Computed values

Co2P2O7 [P21/c, monoclinic] by r2SCAN+U shifted to the HSE06 gap → refractive index in the long-wavelength limit 1.73, high-frequency dielectric constant 2.99, 589 nm refractive index 1.75, long-wavelength birefringence 0.027, 589 nm birefringence 0.030, Abbe number Vd 59
LiPbVO4 [P21/m] by r2SCAN+rVV10 shifted to the HSE06 gap → refractive index in the long-wavelength limit 2.12, high-frequency dielectric constant 4.49, 589 nm refractive index 2.19, long-wavelength birefringence 0.067, 589 nm birefringence 0.079, Abbe number Vd 21
C10H12Br4CuN2 [C2/c, monoclinic] by r2SCAN+rVV10 shifted to the HSE06 gap → refractive index in the long-wavelength limit 1.81, high-frequency dielectric constant 3.28, 589 nm refractive index 1.93, long-wavelength birefringence 0.137, 589 nm birefringence 0.177, direct-transition absorption onset at α = 1 × 10⁴ cm⁻¹ 2.25 eV
K2Pd(SeO4)2 [P-1, triclinic] by r2SCAN shifted to the HSE06 gap → refractive index in the long-wavelength limit 1.65, high-frequency dielectric constant 2.74, 589 nm refractive index 1.68, long-wavelength birefringence 0.115, 589 nm birefringence 0.135, Abbe number Vd 33